First-principles data

Sn₅Sb₄Te₃ [P3m1, No. 156], non-spin-polarized by r2SCAN+rVV10 → mass density 6.75 g/cc, atomization energy per atom 3.11 eV atom⁻¹, density of states at the Fermi level 0.442 per eV per atom
Tl3InCl4 [Pmm2] by r2SCAN+rVV10 → mass density 6.18 g/cc, energy above the convex hull of competing phases 25 meV/atom, atomization energy per atom 3.02 eV atom⁻¹